Calculated properties

| Compound | Symmetry | Case | Functional | Remark | Isotropic hyperfine parameter a(⁶⁹Ga) [MHz] | ⁶⁹Ga anisotropic hyperfine parameter b (A∥ = a + 2b) [MHz] |
|---|---|---|---|---|---|---|
| gallium nitride | - | Pb_Ga, charge 0, spin 1/2, about C3v symmetry, nucleus: Ga with 4 N at 1.95 to 1.96 Å, 2.92 Å from the atom with the most spin | r2SCAN on HSE06 geometries | the isotropic part lacks core polarization; in a test radical the isotropic part was over 25% off the all-electron value | -6.37 | 0.44 |
| beta-Ga2O3 | C2/m | Mo on Ga's site, charge +2, spin 1/2, on the Ga site with 6 O at a mean 2.00 Å, about Cs symmetry, nucleus: Ga with 4 O at 1.81 to 1.89 Å, 3.37 Å from the atom with the most spin, mean of 2 alike | DD-PBE0 on HSE06 geometries | the isotropic part lacks core polarization | 65.7 | 3.73 |
| zinc-blende GaAs | F-43m | N on As's site next to S on As's site, charge 0, spin 1/2, about Cs symmetry, nucleus: Ga with 1 N at 2.05 Å and 3 As at 2.48 to 2.51 Å, 3.38 Å from the atom with the most spin | HSE06 | this charge is never the stable one; probably depends on the cell's size; the isotropic part lacks core polarization | 305 | 6.27 |